First-principles data

We ran PBEsol on polar orthorhombic (Pca21) Hf$_{0.5}$Zr$_{0.5}$O$_{2}$ with La on 6.25% of the cation sites and compensating vacancies on 1.56% of the O sites (fully relaxed at zero stress, one Hf$_{15}$Zr$_{15}$La$_{2}$O$_{63}$ special quasirandom structure, uniform switching path that exchanges the polar and spacer layers) (remark: the same calculation in r2SCAN+rVV10 missed its lab check; real films switch at far lower fields) and found that its intrinsic coercive field from the maximum slope of the switching path, forward is 10.3 MV/cm and its homogeneous-switching coercive field from the path's steepest slope, backward is 4.7 MV/cm.
When cleavage of fluorine from surface-bound SiF$_{2}$N(CH$_{3}$)$_{2}$, with SiFN(CH$_{3}$)$_{2}$ and F both staying adsorbed, on tetragonal MoSi$_{2}$(112) terminated by silicon is calculated with harmonic transition-state theory on RPBE//rev-vdW-DF2 (remark: the surface itself rearranges), the log10 of the reverse rate constant in s⁻¹ at 300 °C, per site at unit coverages is 8.2.